Computed values

gas-phase bond fission of HfCl<sub>4</sub>(PH<sub>3</sub>) yielding HfCl<sub>3</sub>(PH<sub>3</sub>) + Cl by PBE0-D3(BJ)//ωB97X-D3(BJ) (remark: not checked against measurements) => BDE(0 K) 5.01 eV
a-TiO<sub>2</sub> with an OH site density of 4.1 sites/nm², reaction [C4H12NSi]* + Ru(tmm)(CO)3 → [C4H12NSi]Ru(tmm)(CO)2* + CO (Ru(tmm)(CO)3 = tricarbonyl(trimethylenemethane)ruthenium) at a full inhibitor layer of bis(dimethylamino)dimethylsilane (bound by SiMe2(NMe2)2 + H* → SiC4H12N* + C2H7N; 2.0 per nm²), 1.46 nm² cell, gas at 10 Pa by transition-state theory on rev-vdW-DF2//r²SCAN+rVV10 (remark: not checked against measurements; an unconfirmed saddle; one patch of a glass that a learned potential made; with estimated vibrations) => log10 of net reaction events per site per second at 150 °C, disregarding competing reactions -17.6, log10 of net reaction events per site per second at 250 °C, disregarding competing reactions -14.5, log10 of net reaction events per site per second at 350 °C, disregarding competing reactions -12.3
GaSb (gallium antimonide), Ni interstitial, with the pure elements as reservoirs by DFT-HSE06 (remark: an unsure finite-size correction; a lower state may be missing; a hybrid suits this metal reservoir poorly; not checked against measurements) => energy of defect formation with the Fermi level at the gap centre 1.19 eV, most stable charge state with the Fermi level at midgap 0.00 e, E<sub>f</sub>(q = +1, E<sub>F</sub> = E<sub>VBM</sub>) 0.90 eV, E<sub>f</sub>(q = 0, E<sub>F</sub> = E<sub>VBM</sub>) 1.19 eV
Ru (P63/mmc), slip by 1/3[2-1-10] on (0001) by DFT-r2SCAN => Burgers vector magnitude of the slip 2.704 Å
F_Se in free-standing monolayer 2H-WSe<sub>2</sub> by rev-vdW-DF2 (remark: such values missed their lab check) => charge-state transition level (+1/0) referenced to the VBM 0.73 eV, charge-state transition level (+1/0) under the CBM 0.87 eV, vacuum-referenced (+1/0) charge transition level -4.58 eV, charge-state transition level (0/−1) referenced to the VBM 1.42 eV, charge-state transition level (0/−1) under the CBM 0.18 eV, vacuum-referenced (0/-1) charge transition level -3.89 eV
a-InGaZnO<sub>4</sub> with an OH site density of 6.9 sites/nm², Mo(CO)6 adsorbed, 1.16 nm² cell by r²SCAN+rVV10 (remark: not checked against measurements; one patch of a glass that a learned potential made; the slab has a lower form) => molecular adsorption energy, E(surface + molecule) − E(surface) − E(molecule) -0.75 eV
IrLi (P-6m2), r2SCAN structure by HSE06 + Boltzmann transport with a constant mean free path (remark: not checked against measurements) => transverse Lorentz-force magnetoresistance Δρ/ρ (mean over three axes, B × MFP = 100 T nm) 0.37 %, transverse Lorentz-force magnetoresistance Δρ/ρ (mean over three axes, B × MFP = 1000 T nm) 16 %, orbital contribution to the longitudinal magnetoresistance at Bλ = 100 T nm, averaged over x, y and z 0.011 %, orbital contribution to the longitudinal magnetoresistance at Bλ = 1000 T nm, averaged over x, y and z 0.23 %
a free-standing (-101) film of 8 cation layers cut from monoclinic (P21/c) Hf0.5Zr0.5O2, Hf and Zr in alternate planes, 1×2 cell, bare by r²SCAN+rVV10 (remark: this method missed its lab check) => surface relaxation of the metal-layer spacing d_1,2 compared with the bulk crystal (first layer outermost, mean of both surfaces) -12.4 %, surface relaxation of the metal-layer spacing d_2,3 compared with the bulk crystal (first layer outermost, mean of both surfaces) -5.6 %, surface relaxation of the metal-layer spacing d_3,4 compared with the bulk crystal (first layer outermost, mean of both surfaces) 1.6 %, surface relaxation of the metal-layer spacing d_4,5 compared with the bulk crystal (first layer outermost, mean of both surfaces) -3.5 %
gas-phase dissociative ionization e⁻ + GaH3(OMe2) → GaH3 + Me2O⁺ + 2 e⁻ by PBE0-D3(BJ)//ωB97X-D3(BJ) (remark: not checked against measurements) => reaction threshold energy from thermochemistry at 0 K 10.19 eV
thermal ALD of NbSi<sub>2</sub> on Si-terminated NbSi<sub>2</sub>(10-12) using Nb(CH<sub>3</sub>O)<sub>5</sub> and then SiH<sub>2</sub>Cl<sub>2</sub>, doses: 10 Pa for 2 s then 100 Pa for 10 s, with 5 s purges by a mean-field microkinetic model on rev-vdW-DF2 (worse than guessing on published processes) (remark: this model missed its lab check; growth from the precursor alone may be false; the model has no sink for the precursor's carbon, so any that stays limits growth; saturation is unsure, as dense layers rebuild the surface; no growth of NbSi2, with solid SiO2 favoured; that may be false, as this functional puts deposition too far uphill; not yet steady) => net Nb gain per ALD cycle at a substrate temperature of 200 °C 0.0073 atoms/nm², net Si gain per ALD cycle at a substrate temperature of 200 °C 0.015 atoms/nm²
gas-phase dissociation SrMe⁺ → Sr⁺ + CH3 by ωB97M-V//ωB97X-D3(BJ) (remark: not checked against measurements) => dissociation energy D_0 2.04 eV
gaseous CuMe2, name: dimethylcopper by ωB97M-V//ωB97X-D3(BJ) (remark: not checked against measurements) => AIE (cation rearranges) 6.33 eV
amorphous SiBCN with 8% H (modelled as Si28B24N54C8H10), reaction Si-C + HF → Si-F + H-C of one molecule with one Si-C bond, at one 1.96 Å bond picked as typical, with the attacked Si bonded to 3 N and 1 C, and the leaving C to 1 B and 3 Si at angles of 80°, 108° and 134° to the bond, in the product by r²SCAN+rVV10 (remark: the glass is a bond-switching model; other bonds change too; the molecule splits at another bond first) => distance of the departing carbon atom from the attacked silicon atom 3.42 Å, internuclear distance r between the attacked silicon and the fluorine of the attacking molecule 1.64 Å, distance between the F of the molecule and the transferred H 3.42 Å, d(C_leaving–H_transferred) 1.10 Å
tetragonal pentatungsten trisilicide, r2SCAN structure by DFT-PBEsol => (ρ₀λ)_a, constant mean free path 14.6 ×10⁻¹⁶ Ω m², product of bulk resistivity and electron mean free path for current along c, with constant mean free path 17.0 ×10⁻¹⁶ Ω m², ρλ (constant λ, from direction-averaged σ) 15.3 ×10⁻¹⁶ Ω m²
wurtzite Al0.75Sc0.25N with Mg on 18.8% of the cation sites and compensating vacancies on 6.25% of the N sites, stress-free, one quasi-random Al27Sc12Mg9N45 cell by r²SCAN+rVV10 => ECN of Al 3.9, average length of bonds to Al 1.901 Å, ECN of Mg 3.3, average length of bonds to Mg 2.033 Å, ECN of Sc 4.0, average length of bonds to Sc 2.098 Å
bare RuAl(110) surface, N atom (bonded to 2 H, and to 2 Ru of the surface) of intact adsorbed NH2, coverage 1.00 per nm² by r²SCAN ΔSCF on r²SCAN+rVV10 geometries (remark: not checked against measurements) => N 1s BE shift from N with 3 bonded H neighbors in NH<sub>3</sub> vapor (WF of the adsorbate-free surface added) -2.40 eV, initial-state (IS) shift of the N 1s core-electron binding energy from that of N attached to 3 H in gaseous NH<sub>3</sub>, corrected by adding the adsorbate-free surface's work function 2.17 eV, screening contribution ΔE<sub>scr</sub> to the N 1s XPS shift from N with 3 H nearest neighbours in NH<sub>3</sub> vapour, after adding the surface's pre-adsorption work function -4.57 eV